Computed values

HSE06 on r²SCAN geometries run on amorphous InGaZnO4 quenched at 270 K/ps, 24 Ga atoms, defect-free, quenched sample 2 (remark: such values missed their lab check; a learned potential made the glass) finished: all-site mean magnitude of C_Q (eQV_zz/h) for ⁷¹Ga = 16.9 MHz, mean gallium-71 quadrupolar coupling magnitude C_Q for the 21 atoms with 4 oxygen nearest neighbours = 16.7 MHz, mean gallium-71 quadrupolar coupling magnitude C_Q for the 3 atoms with 5 oxygen nearest neighbours = 17.9 MHz